Computed values

With PBEsol, we obtain for LaSc2BO6 in R32 a calculated band gap of 3.34 eV.
With HSE06@PBE, we obtain for a sheet of SnSe a calculated band gap of 1.11 eV.
With GLLB-SC, we obtain for KAuO2 in Cmcm a calculated band gap of 3.03 eV.
With PBE, we obtain for Si6C in R3m a calculated band gap of 0.00 eV.